With PBEsol+D3(BJ), we obtain for monoclinic Ca2Li3Ga (Cm, monoclinic) (remark: doubtful: it includes the strain energy of another functional's geometry) an E_form of -0.15 eV/atom.
Calculations on trigonal RaCd2P2 (P-3m1, trigonal) with r²SCAN yield an E_form of -0.68 eV/atom.
Calculations on triclinic ordered NbOI0.5Br1.5 (P1, triclinic) with TM (remark: doubtful: it includes the strain energy of another functional's geometry) yield an E_form of -1.69 eV/atom.
With r²SCAN+SOC, we obtain for tetragonal Na3SbSe4 (sodium selenoantimonate) (I-42m, tetragonal) an E_form of -0.83 eV/atom.